Calculated properties

## SiOCH model surface of methylated a-SiO2 (2.8 Si-CH3/nm², 1.4 OH/nm²), (1,3-cyclohexadiene)(p-cymene)ruthenium adsorbed, in-plane cell area 1.45 nm², pressure of the gas 10 Pa
transition-state theory on optB88-vdW//r²SCAN+rVV10 results
remark: not checked against measurements; one patch of a glass that a learned potential made; the slab may have a lower form
common logarithm of the fraction of sites occupied by the intact molecule at equilibrium at 250 °C, disregarding reactions: -4.3